DFT results

- amorphous InGaZnO4 with 6.9 OH per nm², surface Ga atom (bonded to 3 O, and to C of the adsorbate; 2.0 Å below the adsorbate-free surface's top heavy atom) beside reacted AlEt3 (split into C4H10Al (on O) and C2H5 (on Ga)), coverage 0.86 per nm²: HSE06 ΔSCF on r²SCAN+rVV10 geometries (remark: its lab check passed, but had no case like this; one small patch, and a learned potential made the glass; the surface is metastable, as it has a lower form; other products may be lower) Ga 2p3/2 CLS relative to the substrate component -0.15 eV
- clean Ru(0001) single-crystal surface, ordered monolayer of the phosphonic acid C6H7O3P (R-PO(OH)2 → RPO3* + H2, R = phenyl), 3.17 molecules/nm², 1 per cell: r²SCAN+rVV10 on rev-vdW-DF2 geometries (remark: this kind of calculation missed its lab check; such changes were mostly too negative) change in work function after coating (Δφ) -1.20 eV
- monoclinic HfO2(010) between Mo(110) electrodes, Mo atom (bonded to 1 O at 2.16 Å and 8 Mo at 2.61 to 3.13 Å; in the electrode's outer plane) in a stack: LAK ΔSCF on r²SCAN geometries (remark: atoms' shifts narrowly missed their lab check; one small model of the interface) Mo 3d5/2 binding energy relative to the Fermi level, calibrated to one measured line 227.99 eV, EB(Mo 3d) − mean EB(Mo 3d, electrode interior) -0.19 eV
- amorphous Al2O3 surface with an OH density of 7.2 nm⁻², reaction [C6H5S]* + Mo(CO)6 → [C6H5S]Mo(CO)5* + CO at a full inhibitor layer of benzenethiol (bound by PhSH + OH* → C6H5S* + H2O; 2.7 per nm²), less one molecule per cell,, A = 1.11 nm² per cell: r²SCAN+rVV10 (remark: not checked against measurements; one patch of a glass that a learned potential made; the slab has a lower form) transition-state energy referenced to the reactants at infinite separation 0.30 eV, energy barrier with respect to the adsorbed state 1.02 eV, reaction energy with the products still adsorbed, referenced to the separated reactants -0.31 eV, ΔE_rxn (separated reactants → separated products) -0.15 eV
- gas-phase reaction NH2CH2CH2NH2 → CH2CH2NH2 + NH2: a collision-limit estimate on PBE0-D3(BJ) with Lindemann falloff (remark: not checked against measurements) log10 of an upper bound on the rate constant in s⁻¹ at 300 °C, in 100 Pa of N2 -12.9
- amorphous In-Ga-Zn-O (In:Ga:Zn = 4:1:1), In atom (neighbours O at 2.05, 2.06, 2.13, 2.24 and 2.55 Å; nearest metal In at 3.40 Å; 2.56 Å from the defect) at interstitial H (charge 0; as H on metal; nearest metals In at 2.2 Å, In at 2.6 Å, Ga at 2.6 Å, In at 2.7 Å and In at 3.0 Å): DFT (r2SCAN) (remark: a learned potential made the glass; the structure isn't a minimum in HSE06; this form is never the stable one in HSE06) s-orbital spin population in the atom's PAW sphere -0.003 electrons, α minus β p-electron population in the atom's PAW sphere -0.002 electrons, atomic d spin population ρd within the PAW radius 0.002 electrons
- GaF3(01-12) surface at its five-coordinated site, ligand transfer F* + BCl3 → Cl* + BFCl2, which hands Cl to a top Ga atom (originally bonded to 5 F), surface area of 2.01 nm² per cell: ωB97M-V//r²SCAN+rVV10 (remark: not checked against measurements) adsorption energy before reaction (negative if bound) -1.13 eV, E(adsorbed products) − E(separated reactants) -1.07 eV
- amorphous In-Ga-Zn-O (In:Ga:Zn = 10:1:1), In atom (neighbours O at 2.02, 2.09, 2.10 and 2.11 Å; nearest metal Zn at 3.36 Å; 2.11 Å from the defect) at an O vacancy (charge +2; the missing O was bonded to 3 In; nearest metals In at 2.1 Å, In at 2.3 Å, In at 2.5 Å, In at 2.9 Å and In at 3.4 Å): DFT (r2SCAN) (remark: not checked against measurements; a learned potential made the glass; without the cell's charged background, about 0.2 eV higher per unit of positive charge; with the core hole its sign may differ) initial-state indium 1s core-electron binding energy minus its mean value in the film without defects 0.76 eV, In 1s BE shift (initial state only, same atom, defective minus pristine) 0.76 eV
- elementary step NiCl2* + H* → NiCl* + HCl* on Ni/Si-terminated NiSi(111): optB88-vdW//rev-vdW-DF2 (remark: this method puts whole depositions too far uphill) reaction energy with each species adsorbed separately 1.16 eV
- isolated neutral Ar–Sb diatomic system, lowest unrestricted SCF solution located: scalar-relativistic Hartree-Fock (remark: unlike r2SCAN's) N↑ − N↓ at 0.45 Å separation 3, N↑ − N↓ at 2.4 Å separation 3
- reactant complex of the gas-phase silylation Ni(acac)2 + Si2H6 → Ni(SiH3)(acac) + SiH3OC(CH3)(CHC(CH3)(O)), triplet; acac: acetylacetonate: ωB97X-D3(BJ) (remark: a ground state's spin is unsure) S − ΣS(free reactants) at 298 K, 1 bar -164.7 J/(mol K)
- gas-phase dissociative ionization e⁻ + GaMe2(hfac) → GaMe2 + hfac⁺ (rearranged) + 2 e⁻, hfac: hexafluoroacetylacetonato: ωB97M-V//ωB97X-D3(BJ) (remark: not checked against measurements) minimum energy thermochemically required for the reaction at 0 K 14.87 eV
- the reaction chd* → cyclo[CH2CHCHCHCHCH]* + H* on Si-terminated tetragonal MoSi2(112), chd: 1,3-cyclohexadiene: harmonic transition-state theory on r²SCAN+rVV10//rev-vdW-DF2 (remark: the same calculation in rev-vdW-DF2 missed its lab check on barriers) log10 kf(200 °C) in s⁻¹ -0.7, log10 kf(300 °C) in s⁻¹ 1.9, log10 kf(400 °C) in s⁻¹ 3.7, log10 of the reverse rate constant in s⁻¹ at 300 °C, per site at unit coverages 2.0, log10 γ at 300 °C, γ = reaction probability per gas-surface collision 0.0
- amorphous gallium-zinc oxide (1:2 Ga:Zn), Ga atom (neighbours O at 1.84, 1.84, 1.84 and 1.90 Å; nearest metal Zn at 2.99 Å; 3.62 Å from the defect) at an O vacancy holding one H (charge 0; as H on metal; the missing O was bonded to 3 Ga; nearest metals Ga at 1.7 Å, Ga at 1.9 Å, Ga at 2.1 Å, Zn at 2.6 Å and Zn at 3.4 Å): DFT (r2SCAN) (remark: not checked against measurements; a learned potential made the glass; it may ionize in a larger cell; this method's Ga and In couplings were 30 to 70% too small in two measured radicals; the isotropic part lacks core polarization; this form is never the stable one in HSE06) Fermi contact term of the ⁶⁹Ga nucleus 80.2 MHz, principal value of A(⁶⁹Ga) with the smallest magnitude 77.6 MHz, ⁶⁹Ga hyperfine coupling Ayy (intermediate-magnitude principal value) 77.8 MHz, largest-magnitude ⁶⁹Ga A-tensor principal component 85.3 MHz
- the gas-phase dissociative ionization e⁻ + CuMe → Cu⁺ + CH3 + 2 e⁻: ωB97M-V//ωB97X-D3(BJ) (remark: not checked against measurements) minimum energy thermochemically required for the reaction at 0 K 10.14 eV
- copper (Fm-3m), interstitial argon (Ar(i)) diffusion, at the energy minimum Ar displaces one Cu atom and sits on its lattice site: RPBE on rescaled r²SCAN geometries (remark: not checked against measurements; the small cell strains the interstitial, raising its energy; the small cell strains the saddle, raising its energy; reaching this path from the most stable site may cost more) migration energy for three-dimensional diffusion excluding zero-point energy 0.53 eV, ZPE-corrected 3D migration barrier (ZPE from r2SCAN) 0.53 eV
- quartz (silica) (P3_221), Al(Si)-B(Si) complex, charge -1, spin 1/2, about C1 symmetry, nucleus: O with 1 Si at 1.57 Å and 1 Al at 1.70 Å, 2.84 Å from the atom with the most spin: hybrid DFT (HSE06) (remark: HSE06, which gave the structure, may spread the hole too far) smallest-magnitude principal value of the ¹⁷O hyperfine tensor 3.31 MHz, oxygen-17 hyperfine interaction tensor eigenvalue with the middle absolute value 3.35 MHz, ¹⁷O A-tensor eigenvalue of largest magnitude -11.1 MHz, core-polarization contribution to the ¹⁷O isotropic hyperfine coupling constant 3.80 MHz
- germanium-I, point defect Hf(Ge), charge-neutral defect, Hf relaxed from the lattice site to an interstitial-like position next to a vacancy: HSE06 (partly with r²SCAN force constants) + T-matrix and Boltzmann transport (remark: the same calculation in r2SCAN missed its lab check; rough, as its electronic state depends on the k-points) κL at 300 K with 1 × 10¹⁷ defects/cm³ 65.7 W/(m·K), κ_lat(300 K) at a defect concentration of 1×10¹⁸ cm⁻³ 60.8 W/(m·K), κ_lat(300 K) at a defect concentration of 1×10¹⁹ cm⁻³ 43.3 W/(m·K), 300 K lattice thermal conductivity at a defect density of 1E20 cm-3 17.6 W/(m·K)
- hydroxylated m-ZrO2(-111), bridging OH coverage 4.5 nm⁻², tetrakis(dimethylamido)zirconium adsorbed, 1.33 nm² slab cell, gas phase at 10 Pa: transition-state theory on HSE06-D3(BJ)//r²SCAN+rVV10 (remark: not checked against measurements; includes a rearrangement of the surface) log10 of the equilibrium fractional coverage by the intact molecule at 250 °C, ignoring reactions 0.0
- LuNi4B (P6/mmm), r2SCAN-optimized geometry: r²SCAN + spin-orbit coupling Fermi velocity averaged over the Fermi surface 4.31 ×10⁵ m/s
- the reaction HCOOH* → HCOO* + H* on Mo(110) precovered with 10.7 O per nm², 1.12 nm² cell: r²SCAN+rVV10//rev-vdW-DF2 (remark: the same calculation in rev-vdW-DF2 missed its lab check on clean surfaces' barriers; the layer rearranges into a lower form than its reference; the layer has a lower arrangement that the search missed; counts from the reactant's rearranged layer; the top may be too high, as its layer is in a higher form than the reactant's) barrier height from the adsorbed reactant to the transition state 1.08 eV, reverse activation barrier from the separately adsorbed products 2.25 eV
- isolated neutral Se–Kr diatomic system, lowest-energy state found, with respect to the isolated atoms: scalar-relativistic LDA (remark: not checked against measurements) interatomic potential at 2.2 Å 0.609 eV, interatomic potential at 2.4 Å 0.322 eV, interatomic potential at 2.6 Å 0.263 eV, interatomic potential at 2.8 Å 0.008 eV, interatomic potential at 3 Å -0.088 eV, interatomic potential at 3.25 Å -0.110 eV
- tetragonal polymorph of HfO2 (P42/nmc) with silicon replacing 6.25% of the host cations, epitaxially strained to the (111) plane of the polar phase at +3% biaxial strain, in its own lowest-energy orientation, single Hf30Si2O64 SQS: DFT (LDA) (remark: the same calculation in r2SCAN+rVV10 missed its lab check; the tetragonal cell is distorted, and is tetragonal only on average) mean static dielectric constant at fixed strain 26.2, strain-clamped static relative permittivity normal to the film, c axis at about 55° to the normal 22.1, minimum principal value of the static relative permittivity tensor at fixed strain 20.0, intermediate principal static κ at fixed strain 25.5, highest principal static relative permittivity at constant strain 33.3
- zero-bias MIM junction of FE Hf0.5Zr0.5O2(001) (Pca2_1) with Mo(110) on both sides, monodomain layer 8 cation planes thick, ordered cation sublattice, abrupt junctions, bcc Mo strained to be commensurate with the layer, P measured from cubic fluorite, H-rich upper interface (1/2 extra per outermost cation), polarized away from it: PBEsol on r²SCAN+rVV10 geometries (remark: not checked against measurements) out-of-plane E-field in the film (negative if depolarizing) -0.9 MV/cm